1. K2Mn(CO3)2 (space group R-3m): r2SCAN+U volume 12.6 Å³/atom